When an In atom (neighbours O at 2.10, 2.17 and 2.28 Å; nearest metal Zn at 3.33 Å; 2.19 Å from the defect) with the most spin in its sphere at an O vacancy holding one H (charge 0; as H on metal; the missing O was bonded to 2 In and 1 Zn; nearest metals Zn at 1.9 Å, In at 2.2 Å, In at 2.2 Å, In at 3.2 Å and Zn at 3.2 Å) in low-density a-InGaZnO<sub>4</sub> model with ρ = 5.53 g·cm⁻³ is calculated with LAK on r2SCAN geometries (remark: a learned potential made the glass; it may ionize in a larger cell; this form is never the stable one in HSE06), the s-projected atomic spin population (PAW sphere) is 0.279 electrons, the p-projected spin density integrated over the atomic PAW sphere is 0.082 electrons and the l = 2 spin population in the atom's PAW augmentation sphere is -0.010 electrons.